Relaxed structures from a DFT study of Ti(CH3)Cp2 adsorbed on Si-terminated TiSi(210) (axes b < c < a)

They can include metastable forms and reference structures, such as a clean host or a free molecule. Learned potentials proposed many of the starting structures, and made any amorphous part.

A slab (C11H13Si64Ti65), relaxed in rev-vdW-DF2 with the first 72 atoms held:
153
Lattice="13.9654 0 0 -0.3216 13.9617 0 0 0 27.5" pbc="T T F"
Si 6.966 1.031 6
Si 13.211 1.752 6
Si 3.394 4.522 6
Si 9.639 5.242 6
Si -0.178 8.012 6
Si 6.067 8.733 6
Si 10.216 11.503 6
Si 2.496 12.223 6
Ti 4.547 0.161 6.142
Ti 8.825 2.804 6.142
Ti 0.975 3.652 6.142
Ti 5.253 6.295 6.142
Ti 11.369 7.142 6.142
Ti 1.682 9.785 6.142
Ti 7.797 10.633 6.142
Ti 12.075 13.275 6.142
Ti 1.365 0.478 6.636
Ti 5.644 3.121 6.636
Ti 11.759 3.969 6.636
Ti 2.072 6.612 6.636
Ti 8.187 7.459 6.636
Ti 12.466 10.102 6.636
Ti 4.616 10.95 6.636
Ti 8.894 13.593 6.636
Si 10.945 1.531 6.778
Si 3.225 2.251 6.778
Si 7.373 5.021 6.778
Si 13.618 5.742 6.778
Si 3.802 8.511 6.778
Si 10.047 9.232 6.778
Si 0.23 12.002 6.778
Si 6.475 12.723 6.778
Si 1.505 2.589 8.426
Si 7.75 3.309 8.426
Si 11.899 6.079 8.426
Si 4.179 6.8 8.426
Si 8.327 9.57 8.426
Si 0.607 10.29 8.426
Si 4.755 13.06 8.426
Si 11.001 13.781 8.426
Ti 6.936 0.871 8.568
Ti 13.052 1.719 8.568
Ti 3.365 4.362 8.568
Ti 9.48 5.209 8.568
Ti 13.758 7.852 8.568
Ti 5.908 8.7 8.568
Ti 10.186 11.343 8.568
Ti 2.336 12.19 8.568
Ti 3.755 1.188 9.062
Ti 9.87 2.036 9.062
Ti 0.183 4.679 9.062
Ti 6.298 5.526 9.062
Ti 10.577 8.169 9.062
Ti 2.727 9.017 9.062
Ti 7.005 11.66 9.062
Ti 13.12 12.507 9.062
Si 1.336 0.318 9.204
Si 5.484 3.088 9.204
Si 11.73 3.809 9.204
Si 1.913 6.579 9.204
Si 8.158 7.299 9.204
Si 12.306 10.069 9.204
Si 4.586 10.79 9.204
Si 8.735 13.559 9.204
Si 13.582 0.656 10.852
Si 5.862 1.377 10.852
Si 10.01 4.146 10.852
Si 2.29 4.867 10.852
Si 6.438 7.637 10.852
Si 12.683 8.357 10.852
Si 2.866 11.127 10.852
Si 9.112 11.848 10.852
Ti 1.471 2.424 11.037
Ti 7.581 3.279 11.039
Ti 11.872 5.908 11.037
Ti 4.017 6.755 11.022
Ti 8.299 9.405 11.03
Ti 0.441 10.27 11.039
Ti 4.716 12.879 11.046
Ti 10.835 13.743 11.046
Ti 7.98 0.113 11.498
Ti 12.257 2.742 11.51
Ti 4.403 3.592 11.508
Ti 8.685 6.223 11.507
Ti 0.847 7.083 11.514
Ti 5.137 9.747 11.481
Ti 11.226 10.575 11.497
Ti 1.535 13.219 11.482
Si 3.622 1.124 11.597
Si 9.803 1.909 11.625
Si 0.055 4.611 11.63
Si 6.227 5.394 11.619
Si 10.446 8.091 11.615
Si 2.695 8.877 11.636
Si 6.871 11.623 11.676
Si 13.058 12.373 11.668
Ti 5.727 1.387 13.35
Ti 6.487 7.47 13.332
Ti 12.526 8.346 13.342
Ti 13.545 0.551 13.352
Ti 9.997 4.01 13.355
Ti 2.146 4.871 13.358
Si 1.005 9.164 13.361
Si 7.268 9.952 13.428
Ti 9.007 11.833 13.358
Si 3.607 13.508 13.421
Si 8.182 2.187 13.528
Si 0.367 3.009 13.534
Si 4.609 5.693 13.505
Si 10.771 6.477 13.517
Ti 2.864 10.971 13.503
Si 11.448 12.667 13.545
Ti 2.522 1.736 13.734
Ti 10.417 0.816 13.77
Ti 6.851 4.308 13.765
Ti 12.905 5.2 13.772
Ti 9.365 8.667 13.771
Ti 3.204 7.779 13.906
Ti -0.24 11.26 13.878
Si 5.019 9.513 14.049
Ti 5.71 12.12 14.016
Si 11.165 10.393 14.144
Si 1.329 13.262 14.114
Si 7.634 13.863 14.14
Si 12.062 2.716 14.192
Si 4.377 3.42 14.185
Si 8.52 6.179 14.198
Si 0.753 6.913 14.203
H 3.762 7.108 15.765
Ti 1.756 9.617 15.76
C 5.086 10.479 15.853
C 3.651 11.011 15.899
H 13.047 11.414 15.929
C 3.888 12.455 16.07
C 6.009 11.573 16.2
H 3.092 13.192 16.156
C 3.117 7.883 16.277
H 12.75 8.737 16.259
C 5.232 12.747 16.349
H 5.293 9.538 16.382
C -0.205 10.735 16.441
H 7.041 11.434 16.508
H 5.607 13.733 16.62
C 13.518 9.353 16.722
H 3.14 10.581 16.821
H 2.452 7.259 16.892
H 3.83 8.373 16.966
C 0.833 11.17 17.314
H 1.233 12.181 17.355
C 0.477 8.936 17.703
H 0.57 7.928 18.098
C 1.263 10.058 18.082
H 2.045 10.062 18.839

A slab (C11H13Si64Ti65), relaxed in rev-vdW-DF2 with the first 72 atoms held:
153
Lattice="13.9654 0 0 -0.3216 13.9617 0 0 0 27.5" pbc="T T F"
Si 6.966 1.031 6
Si 13.211 1.752 6
Si 3.394 4.522 6
Si 9.639 5.242 6
Si -0.178 8.012 6
Si 6.067 8.733 6
Si 10.216 11.503 6
Si 2.496 12.223 6
Ti 4.547 0.161 6.142
Ti 8.825 2.804 6.142
Ti 0.975 3.652 6.142
Ti 5.253 6.295 6.142
Ti 11.369 7.142 6.142
Ti 1.682 9.785 6.142
Ti 7.797 10.633 6.142
Ti 12.075 13.275 6.142
Ti 1.365 0.478 6.636
Ti 5.644 3.121 6.636
Ti 11.759 3.969 6.636
Ti 2.072 6.612 6.636
Ti 8.187 7.459 6.636
Ti 12.466 10.102 6.636
Ti 4.616 10.95 6.636
Ti 8.894 13.593 6.636
Si 10.945 1.531 6.778
Si 3.225 2.251 6.778
Si 7.373 5.021 6.778
Si 13.618 5.742 6.778
Si 3.802 8.511 6.778
Si 10.047 9.232 6.778
Si 0.23 12.002 6.778
Si 6.475 12.723 6.778
Si 1.505 2.589 8.426
Si 7.75 3.309 8.426
Si 11.899 6.079 8.426
Si 4.179 6.8 8.426
Si 8.327 9.57 8.426
Si 0.607 10.29 8.426
Si 4.755 13.06 8.426
Si 11.001 13.781 8.426
Ti 6.936 0.871 8.568
Ti 13.052 1.719 8.568
Ti 3.365 4.362 8.568
Ti 9.48 5.209 8.568
Ti 13.758 7.852 8.568
Ti 5.908 8.7 8.568
Ti 10.186 11.343 8.568
Ti 2.336 12.19 8.568
Ti 3.755 1.188 9.062
Ti 9.87 2.036 9.062
Ti 0.183 4.679 9.062
Ti 6.298 5.526 9.062
Ti 10.577 8.169 9.062
Ti 2.727 9.017 9.062
Ti 7.005 11.66 9.062
Ti 13.12 12.507 9.062
Si 1.336 0.318 9.204
Si 5.484 3.088 9.204
Si 11.73 3.809 9.204
Si 1.913 6.579 9.204
Si 8.158 7.299 9.204
Si 12.306 10.069 9.204
Si 4.586 10.79 9.204
Si 8.735 13.559 9.204
Si 13.582 0.656 10.852
Si 5.862 1.377 10.852
Si 10.01 4.146 10.852
Si 2.29 4.867 10.852
Si 6.438 7.637 10.852
Si 12.683 8.357 10.852
Si 2.866 11.127 10.852
Si 9.112 11.848 10.852
Ti 1.485 2.414 11.038
Ti 7.577 3.278 11.042
Ti 11.87 5.914 11.04
Ti 4.006 6.774 11.033
Ti 8.298 9.396 11.03
Ti 0.437 10.262 11.036
Ti 4.737 12.884 11.043
Ti 10.83 13.752 11.036
Ti 7.976 0.094 11.511
Ti 12.254 2.738 11.507
Ti 4.402 3.583 11.507
Ti 8.681 6.24 11.549
Ti 0.829 7.078 11.509
Ti 5.118 9.72 11.498
Ti 11.225 10.574 11.503
Ti 1.542 13.211 11.508
Si 3.635 1.107 11.629
Si 9.795 1.906 11.623
Si 0.058 4.598 11.62
Si 6.224 5.394 11.621
Si 2.651 8.893 11.621
Si 6.888 11.579 11.625
Si 13.051 12.383 11.62
Si 10.435 8.115 11.683
Ti 10.023 3.992 13.335
Ti 2.85 11.003 13.348
Ti 13.58 0.526 13.352
Ti 5.739 1.358 13.356
Ti 2.155 4.849 13.353
Ti 6.413 7.488 13.366
Ti 12.575 8.332 13.351
Ti 8.991 11.834 13.351
Si 8.192 2.189 13.535
Si 0.385 2.994 13.524
Si 4.597 5.666 13.483
Si 10.79 6.47 13.474
Si 1.048 9.169 13.527
Si 7.215 9.959 13.49
Si 11.443 12.671 13.518
Si 3.635 13.465 13.533
Ti 10.434 0.824 13.764
Ti 2.53 1.711 13.768
Ti 6.836 4.287 13.767
Ti 12.936 5.206 13.76
Ti 3.289 7.802 13.751
Ti 13.69 11.297 13.758
Ti 5.79 12.188 13.762
Ti 9.365 8.675 14.009
Si 4.924 9.719 14.142
Si 11.258 10.398 14.141
Si 12.088 2.706 14.18
Si 4.381 3.399 14.187
Si 8.515 6.144 14.228
Si 0.821 6.895 14.193
Si 1.363 13.191 14.189
Si 7.646 13.873 14.191
H 5.675 7.425 15.469
H 8.547 9.35 15.79
H 10.264 8.704 15.967
H 10.252 4.178 16.064
H 11.519 6.569 16.161
C 6.195 7.188 16.406
C 9.232 8.698 16.407
H 5.889 4.971 16.581
C 10.16 4.927 16.849
C 10.852 6.161 16.92
Ti 8.492 6.676 16.85
C 6.229 5.906 17.026
H 6.708 9.221 17.16
C 6.655 8.149 17.334
H 9.361 9.321 17.308
C 9.371 4.798 18.015
C 10.509 6.789 18.145
H 8.727 3.956 18.253
C 6.707 6.086 18.34
C 7 7.467 18.524
H 10.883 7.747 18.496
C 9.604 5.945 18.826
H 6.839 5.303 19.081
H 7.395 7.924 19.429
H 9.163 6.138 19.8

A slab (C11H13Si64Ti65), relaxed in rev-vdW-DF2 with the first 72 atoms held:
153
Lattice="13.9654 0 0 -0.3216 13.9617 0 0 0 27.5" pbc="T T F"
Si 6.966 1.031 6
Si 13.211 1.752 6
Si 3.394 4.522 6
Si 9.639 5.242 6
Si -0.178 8.012 6
Si 6.067 8.733 6
Si 10.216 11.503 6
Si 2.496 12.223 6
Ti 4.547 0.161 6.142
Ti 8.825 2.804 6.142
Ti 0.975 3.652 6.142
Ti 5.253 6.295 6.142
Ti 11.369 7.142 6.142
Ti 1.682 9.785 6.142
Ti 7.797 10.633 6.142
Ti 12.075 13.275 6.142
Ti 1.365 0.478 6.636
Ti 5.644 3.121 6.636
Ti 11.759 3.969 6.636
Ti 2.072 6.612 6.636
Ti 8.187 7.459 6.636
Ti 12.466 10.102 6.636
Ti 4.616 10.95 6.636
Ti 8.894 13.593 6.636
Si 10.945 1.531 6.778
Si 3.225 2.251 6.778
Si 7.373 5.021 6.778
Si 13.618 5.742 6.778
Si 3.802 8.511 6.778
Si 10.047 9.232 6.778
Si 0.23 12.002 6.778
Si 6.475 12.723 6.778
Si 1.505 2.589 8.426
Si 7.75 3.309 8.426
Si 11.899 6.079 8.426
Si 4.179 6.8 8.426
Si 8.327 9.57 8.426
Si 0.607 10.29 8.426
Si 4.755 13.06 8.426
Si 11.001 13.781 8.426
Ti 6.936 0.871 8.568
Ti 13.052 1.719 8.568
Ti 3.365 4.362 8.568
Ti 9.48 5.209 8.568
Ti 13.758 7.852 8.568
Ti 5.908 8.7 8.568
Ti 10.186 11.343 8.568
Ti 2.336 12.19 8.568
Ti 3.755 1.188 9.062
Ti 9.87 2.036 9.062
Ti 0.183 4.679 9.062
Ti 6.298 5.526 9.062
Ti 10.577 8.169 9.062
Ti 2.727 9.017 9.062
Ti 7.005 11.66 9.062
Ti 13.12 12.507 9.062
Si 1.336 0.318 9.204
Si 5.484 3.088 9.204
Si 11.73 3.809 9.204
Si 1.913 6.579 9.204
Si 8.158 7.299 9.204
Si 12.306 10.069 9.204
Si 4.586 10.79 9.204
Si 8.735 13.559 9.204
Si 13.582 0.656 10.852
Si 5.862 1.377 10.852
Si 10.01 4.146 10.852
Si 2.29 4.867 10.852
Si 6.438 7.637 10.852
Si 12.683 8.357 10.852
Si 2.866 11.127 10.852
Si 9.112 11.848 10.852
Ti 1.472 2.423 11.043
Ti 7.576 3.284 11.039
Ti 11.879 5.91 11.018
Ti 4.013 6.757 11.03
Ti 8.298 9.396 11.034
Ti 0.428 10.269 11.008
Ti 4.735 12.886 11.039
Ti 10.839 13.746 11.04
Ti 7.972 0.097 11.508
Ti 12.255 2.738 11.514
Ti 4.402 3.594 11.506
Ti 8.675 6.242 11.479
Ti 0.844 7.078 11.479
Ti 5.132 9.725 11.498
Ti 11.234 10.6 11.462
Ti 1.549 13.216 11.507
Si 3.629 1.117 11.624
Si 9.793 1.903 11.619
Si 6.216 5.405 11.633
Si 10.448 8.123 11.645
Si 2.697 8.874 11.61
Si 6.888 11.582 11.626
Si 0.045 4.613 11.657
Si 13.075 12.376 11.676
Ti 9.982 3.983 13.343
Ti 2.169 4.838 13.346
Si 0.991 9.157 13.264
Ti 8.989 11.859 13.345
Ti 13.577 0.55 13.359
Ti 5.724 1.364 13.357
Si 10.727 6.426 13.351
Ti 6.445 7.505 13.354
Ti 2.828 10.985 13.364
Si 8.168 2.188 13.526
Si 0.371 3.009 13.545
Si 4.597 5.721 13.549
Si 7.25 9.966 13.532
Si 11.45 12.704 13.507
Si 3.625 13.462 13.522
Ti 12.53 8.3 13.586
Ti 10.413 0.835 13.772
Ti 2.525 1.721 13.765
Ti 6.837 4.301 13.768
Ti 5.789 12.191 13.761
Ti 12.864 5.206 13.854
Ti 3.236 7.865 13.853
Ti 9.405 8.629 13.898
Si 11.135 10.455 14.049
Ti 13.688 11.225 13.956
Si 8.495 6.154 14.135
Si 0.845 6.877 14.091
Si 4.966 9.723 14.135
Si 12.068 2.708 14.202
Si 4.374 3.422 14.185
Si 1.358 13.213 14.169
Si 7.628 13.884 14.193
Ti 0.766 8.954 15.736
H 13.02 11.72 15.808
H 3.75 7.718 15.927
C 12.412 7.85 15.937
C 12.268 6.391 16.088
H 13.122 5.7 16.175
C 11.069 8.36 16.221
C -0.239 10.956 16.251
C 2.843 8.12 16.433
C 10.959 6.082 16.459
C 10.208 7.287 16.518
H 10.861 9.4 16.469
H 10.567 5.079 16.625
H 13.138 8.287 16.687
H 3.368 10.288 16.686
H 9.174 7.376 16.848
H 0.487 11.561 16.808
H 1.707 6.252 16.925
C 2.742 9.444 16.969
H 13.059 10.47 16.989
C 1.856 7.316 17.084
C 1.684 9.456 17.904
C 1.133 8.148 17.973
H 1.343 10.318 18.47
H 0.316 7.832 18.621

A slab (C11H13Si64Ti65), relaxed in rev-vdW-DF2 with the first 72 atoms held:
153
Lattice="13.9654 0 0 -0.3216 13.9617 0 0 0 27.5" pbc="T T F"
Si 6.966 1.031 6
Si 13.211 1.752 6
Si 3.394 4.522 6
Si 9.639 5.242 6
Si -0.178 8.012 6
Si 6.067 8.733 6
Si 10.216 11.503 6
Si 2.496 12.223 6
Ti 4.547 0.161 6.142
Ti 8.825 2.804 6.142
Ti 0.975 3.652 6.142
Ti 5.253 6.295 6.142
Ti 11.369 7.142 6.142
Ti 1.682 9.785 6.142
Ti 7.797 10.633 6.142
Ti 12.075 13.275 6.142
Ti 1.365 0.478 6.636
Ti 5.644 3.121 6.636
Ti 11.759 3.969 6.636
Ti 2.072 6.612 6.636
Ti 8.187 7.459 6.636
Ti 12.466 10.102 6.636
Ti 4.616 10.95 6.636
Ti 8.894 13.593 6.636
Si 10.945 1.531 6.778
Si 3.225 2.251 6.778
Si 7.373 5.021 6.778
Si 13.618 5.742 6.778
Si 3.802 8.511 6.778
Si 10.047 9.232 6.778
Si 0.23 12.002 6.778
Si 6.475 12.723 6.778
Si 1.505 2.589 8.426
Si 7.75 3.309 8.426
Si 11.899 6.079 8.426
Si 4.179 6.8 8.426
Si 8.327 9.57 8.426
Si 0.607 10.29 8.426
Si 4.755 13.06 8.426
Si 11.001 13.781 8.426
Ti 6.936 0.871 8.568
Ti 13.052 1.719 8.568
Ti 3.365 4.362 8.568
Ti 9.48 5.209 8.568
Ti 13.758 7.852 8.568
Ti 5.908 8.7 8.568
Ti 10.186 11.343 8.568
Ti 2.336 12.19 8.568
Ti 3.755 1.188 9.062
Ti 9.87 2.036 9.062
Ti 0.183 4.679 9.062
Ti 6.298 5.526 9.062
Ti 10.577 8.169 9.062
Ti 2.727 9.017 9.062
Ti 7.005 11.66 9.062
Ti 13.12 12.507 9.062
Si 1.336 0.318 9.204
Si 5.484 3.088 9.204
Si 11.73 3.809 9.204
Si 1.913 6.579 9.204
Si 8.158 7.299 9.204
Si 12.306 10.069 9.204
Si 4.586 10.79 9.204
Si 8.735 13.559 9.204
Si 13.582 0.656 10.852
Si 5.862 1.377 10.852
Si 10.01 4.146 10.852
Si 2.29 4.867 10.852
Si 6.438 7.637 10.852
Si 12.683 8.357 10.852
Si 2.866 11.127 10.852
Si 9.112 11.848 10.852
Ti 1.48 2.418 11.039
Ti 7.576 3.283 11.042
Ti 11.874 5.905 11.034
Ti 4.005 6.77 11.032
Ti 8.307 9.397 11.029
Ti 0.441 10.257 11.047
Ti 4.727 12.891 11.041
Ti 10.826 13.754 11.038
Ti 7.976 0.1 11.51
Ti 12.253 2.739 11.508
Ti 4.402 3.594 11.511
Ti 8.681 6.229 11.499
Ti 0.84 7.082 11.503
Ti 5.107 9.716 11.546
Ti 11.223 10.569 11.509
Ti 1.541 13.212 11.495
Si 3.63 1.116 11.625
Si 9.793 1.912 11.629
Si 0.058 4.601 11.623
Si 6.223 5.405 11.621
Si 10.453 8.089 11.619
Si 6.873 11.59 11.622
Si 13.043 12.382 11.62
Si 2.671 8.877 11.687
Ti 13.55 0.535 13.345
Ti 6.441 7.504 13.339
Ti 8.986 11.839 13.349
Ti 5.73 1.373 13.359
Ti 9.995 4.019 13.353
Ti 2.149 4.847 13.351
Ti 12.547 8.345 13.352
Ti 2.834 11.011 13.367
Si 8.183 2.195 13.535
Si 0.372 2.994 13.527
Si 4.598 5.7 13.488
Si 10.774 6.488 13.519
Si 1.025 9.177 13.514
Si 7.228 9.976 13.456
Si 11.431 12.663 13.524
Si 3.625 13.477 13.519
Ti 10.427 0.823 13.769
Ti 2.531 1.732 13.767
Ti 6.853 4.315 13.755
Ti 12.906 5.193 13.761
Ti 9.36 8.698 13.759
Ti 13.671 11.301 13.757
Ti 5.787 12.202 13.779
Ti 3.28 7.822 14.006
Si 0.759 6.885 14.138
Si 1.332 13.222 14.138
Si 12.065 2.716 14.187
Si 4.383 3.425 14.189
Si 8.511 6.198 14.159
Si 4.974 9.742 14.231
Si 11.206 10.39 14.192
Si 7.637 13.88 14.197
H 2.329 11.265 15.613
H 2.359 8.039 15.837
H 3.799 6.894 15.877
H 6.509 7.136 15.895
H 7.651 9.596 16.127
C 3.301 7.761 16.391
C 2.889 11.05 16.528
H 4.54 12.569 16.508
C 6.403 7.83 16.73
C 7.02 9.101 16.863
Ti 4.642 9.445 16.867
C 4.011 11.769 17.025
H 2.864 7.294 17.289
H 1.587 9.496 17.461
C 2.448 10.155 17.53
C 5.675 7.562 17.916
H 5.112 6.657 18.127
C 6.665 9.623 18.126
C 4.263 11.307 18.334
H 6.995 10.576 18.526
C 3.309 10.297 18.644
C 5.833 8.67 18.78
H 5.044 11.669 18.996
H 3.227 9.758 19.584
H 5.414 8.766 19.778
